Calculated properties

When Sc₂HgN (space group P6₃/mmc, no. 194) is calculated with r2SCAN meta-GGA, the energy of formation is -1.25 eV/atom.
We ran G0W0 from r2SCAN on double perovskite barium indium niobate and found that its complexity factor of the electrons by G0W0 is 4.7, its electron mass by G0W0, in the lightest direction is 2.40 mₑ, its electron mass by G0W0, in the heaviest direction is 2.40 mₑ, its assured complexity factor of the electrons by G0W0 is 4.7 and its assured density-of-states mass of the electrons by G0W0 is 5.93 mₑ.
When In₂Zr₃Te₆ (space group C2/m, no. 12) is calculated with r2SCAN meta-GGA, the density is 6.04 g/cm³, the energy above competing phases is 52 meV/atom, the cohesive energy is 4.05 eV/atom and the states at Fermi level is 0.47 per eV per atom.
As measured, Ca3Al2O6 (phase not stated) has a refractive index of 1.71 (at 589 nm, cubic). We ran an independent-particle absorption spectrum (r2SCAN+rVV10, shifted to HSE06's gap) on tricalcium aluminate (Ca₃Al₂O₆) (space group I4/mmm, no. 139) and found that its calculated height of the onset of absorption above the band gap is 1.17 eV, its birefringence at 589 nm is 0.035 and its refractive index at 589 nm is 1.81.
When the (111) surface of L12 YPd3 (space group Pm-3m) is calculated with r2SCAN meta-GGA, the work function is 4.00 eV.
When marcasite LiO2 (space group Pnnm) is calculated with r2SCAN meta-GGA, the bulk modulus is 54 GPa.
We ran phonons at Γ and the response to a field (r2SCAN) on LiSi₂N₃ (space group Cmc2₁, no. 36) and found that its static permittivity, as AMSET was given it is 8.5 and its polar phonon's effective energy is 103 meV.
We ran r2SCAN, with HSE06's ε∞ on Ca₃NbO₆ (space group Cmc2₁, no. 36) and found that its static permittivity is 11.7.
We ran r2SCAN+rVV10 on Rb₃Au₃As₂ (space group R-3m, no. 166) and found that its net moment is 0.00 μB/atom.
We ran HSE06 hybrid DFT on Na₄Cu₃FeO₈ (space group R-3m, no. 166) (remark: without scattering by spins, k-mesh untested) and found that its lattice thermal conductivity along a at 300 K by the Boltzmann equation in HSE06 is 16.73 W/(m K), its lattice thermal conductivity along b at 300 K by the Boltzmann equation in HSE06 is 16.73 W/(m K), its lattice thermal conductivity along c at 300 K by the Boltzmann equation in HSE06 is 8.96 W/(m K), its mean lattice thermal conductivity with one isotope of each element at 300 K by the Boltzmann equation in HSE06 is 14.24 W/(m K) and its lattice thermal conductivity in its best direction at 300 K by the Boltzmann equation in HSE06 is 16.73 W/(m K).
When Li₉SrAl₃ (space group C2/m, no. 12) is calculated with r2SCAN, with independent particles, the film's extinction coefficient k at 365 nm is 2.40 and the film's refractive index n at 365 nm is 1.14.
We ran r2SCAN with the gap of HSE06, with independent particles on CuAlSiSe₄ (space group I-4, no. 82) and found that its highest principal refractive index at 1550 nm is 2.53.
When the (0001) Hf₆ON₂ surface (space group P-31m, no. 162) is calculated with r2SCAN meta-GGA, the surface energy is 2.08 J/m2.
We ran r2SCAN+U on La3SmCr4O12 (space group Pm) and found that its lowest optical vibration at Γ is 88 cm⁻¹.
We ran r2SCAN meta-GGA on Fe5Pd7 (space group C2/m) and found that its share of the positive part of the expansion at 300 K that modes with a negative Grüneisen parameter cancel, by r2SCAN is 0.00 % and its mean linear thermal expansion at 300 K in the full quasi-harmonic approximation by r2SCAN is 13.8 10⁻⁶/K.
When Y₂AlGe₂Si (space group Pnma, no. 62) is calculated with r2SCAN meta-GGA, the calculated band gap is 0.00 eV.